First-principles data

Q: What does r2SCAN meta-GGA give for rhombohedral F6PbPt [R-3, rhombohedral] (lattice fixed to that of PdPbF6)?
A: The lowest q = 0 optical phonon frequency ν_opt (minus sign if imaginary) is 80.66 1/cm, the direction-averaged optical dielectric constant is 3.082 and the isotropically averaged refractive index n(λ → ∞) is 1.756.

Task: estimate the DFT (PBEsol) result for trigonal BaLi2Se2 [P-3m1, trigonal].
Answer: lowest q = 0 optical phonon frequency ν_opt (minus sign if imaginary) 95.39 1/cm, direction-averaged optical dielectric constant 5.096, κl,avg (300 K) 4.685 W/m-K, lattice thermal conductivity perpendicular to the c axis at 300 K 4.551 W/m-K, mean phonon thermal conductivity κph at 300 K, excluding phonon-isotope scattering 4.821 W/m-K and isotropically averaged refractive index n(λ → ∞) 2.257

Task: estimate the r2SCAN meta-GGA result for BaMgAu2In2 [P-3m1].
Answer: lowest q = 0 optical phonon frequency ν_opt (minus sign if imaginary) 41.94 1/cm

Task: estimate the PBEsol+D3 result for monoclinic seleninyl fluoride [P2_1/m, monoclinic] (pressurized to 4 GPa).
Answer: lowest q = 0 optical phonon frequency ν_opt (minus sign if imaginary) 90.37 1/cm

Q: What does DFT (PBEsol) give for Hf3TiBi2P2 [P3m1]?
A: The lowest q = 0 optical phonon frequency ν_opt (minus sign if imaginary) is 69.88 1/cm.

Q: What does PET-MAD-S 1.6 (machine-learned potential) give for YTlSSe [P-6m2]?
A: The lowest q = 0 optical phonon frequency ν_opt (minus sign if imaginary) is 31.42 1/cm.

Q: What does rVV10 give for monoclinic I6SnSr2 [C2/m, monoclinic] (+1.5% (001) biaxial strain)?
A: The lowest q = 0 optical phonon frequency ν_opt (minus sign if imaginary) is 17.07 1/cm.

Task: estimate the PET-OMat-S (machine-learned potential) result for tetragonal LiMg2Ni [P4/mmm, tetragonal].
Answer: lowest q = 0 optical phonon frequency ν_opt (minus sign if imaginary) 100.6 1/cm

Task: estimate the DFT (PBEsol) result for HfZrRu2Sn2 [P-4m2].
Answer: lowest q = 0 optical phonon frequency ν_opt (minus sign if imaginary) 47.05 1/cm

Task: estimate the PET-OMat-S (machine-learned potential) result for W2P [I4/mcm] (on the lattice of W2B).
Answer: lowest q = 0 optical phonon frequency ν_opt (minus sign if imaginary) 135.9 1/cm

Q: What does DFT (PBEsol) give for rhombohedral CuGe4S2Se3 [R3m, rhombohedral]?
A: The lowest q = 0 optical phonon frequency ν_opt (minus sign if imaginary) is 26.26 1/cm.

Task: estimate the DFT (PBEsol) result for hexagonal CCuNb2 [P6_3/mmc, hexagonal].
Answer: lowest q = 0 optical phonon frequency ν_opt (minus sign if imaginary) 50.56 1/cm